{"compound": "Sc2NbPt9", "space_group": "P4/mmm, no. 123", "system": "substitutional iridium on the platinum site (Ir_Pt) (site 2 of 4), 1-in-18 replacement", "method": "HSE06 hybrid DFT", "DOS near E_F (about ±0.4 eV) [states/eV per atom]": 0.333}
{"compound": "CsCl-type FeSi", "system": "substitutional lead on the silicon site (Pb_Si), 1-in-16 replacement", "method": "r2SCAN-L", "remark": "doubtful: it includes the strain energy of another functional's geometry", "substitution energy [eV]": 5.1}
{"compound": "SrAg2S2", "space_group": "Fddd, no. 70", "system": "substitutional sodium on the strontium site (Na_Sr), 1-in-6 replacement", "method": "r2SCAN meta-GGA", "lattice parameter a [Å]": 8.634, "unit cell dimension b [Å]": 8.457, "length of lattice vector c [Å]": 12.87, "mean dopant–neighbour distance over the 6 closest atoms [Å]": 3.018, "relative change in volume per atom [%]": -1.610}
{"compound": "Sn4S5Te3", "space_group": "Pm", "system": "neutral Sn vacancy (site 2 of 4), 24-atom cell, from the pure elements", "method": "DFT-LDA", "remark": "doubtful: it includes the strain energy of another functional's geometry", "ΔE_f [eV]": 1.9}
{"compound": "Ni6Ge2Si", "space_group": "P-62m", "method": "DFT (PBEsol)", "remark": "without LO-TO splitting", "highest-frequency Γ mode without LO–TO splitting [cm-1]": 399}
{"compound": "Ta2AlO6", "space_group": "P42/mnm", "method": "DFT-LDA", "remark": "doubtful: it includes the strain energy of another functional's geometry", "formation energy [eV atom⁻¹]": -3.2}
{"compound": "Mg3Ag12Al", "space_group": "P4/mmm, no. 123", "system": "neutral magnesium-on-silver antisite (Mg_Ag) (site 4 of 5), 32-atom host supercell, chemical potentials taken from the elemental phases", "method": "MACE-MPA-0 (machine-learned potential)", "ΔE_f [eV]": -0.1}
{"compound": "YRhZn", "space_group": "P-62m", "system": "(10-10) surface, 12.2 Å film", "method": "r2SCAN+rVV10", "remark": "doubtful", "DOS near E_F (about ±0.2 eV) [states/eV per atom]": 0.380}
{"compound": "BiTaO4", "space_group": "P-1", "system": "Ni substituting for Bi (site 2 of 2), 25% Ni", "method": "DFT (PBEsol)", "computed HOMO-LUMO energy gap ΔE_HL [eV]": 0.138}
{"compound": "Nb2AlSb3", "space_group": "P-4m2", "system": "Si substituting for Sb (8-fold site), 1 in 24", "method": "SG4", "substitution energy [eV]": -0.8}
{"compound": "MgRuAs", "space_group": "P-62m, no. 189", "method": "HSE12", "computed energy band gap [eV]": 0.0}
{"compound": "(101)-oriented PtAl4Ge surface", "space_group": "P4/mmm, no. 123", "system": "film thickness 10.3 Å", "method": "MS1", "remark": "doubtful", "E_vac − E_F [eV]": 3.9}